DFT results

When V_O with added F near the a-HfO2/a-InGaZn4O7 interface (at a depth of 0.2 Å in amorphous HfO2 from interface 1) is calculated with HSE06 (remark: one site in one model; the defect moves or rebonds away from this site; a lower structure may be missing; not checked against measurements), the E_bind (> 0 if bound) relative to interstitial F 4.1 Å into amorphous HfO2, EF at VBM (a-InGaZn4O7) is -3.73 eV, the Eb(F) referenced to F interstitial 4.1 Å inside a-HfO2, bound > 0, EF = midgap of a-InGaZn4O7 is -1.26 eV and the binding energy versus interstitial F 4.1 Å into amorphous HfO2, positive if bound, n-type limit with EF at the a-InGaZn4O7 CBM is -0.74 eV.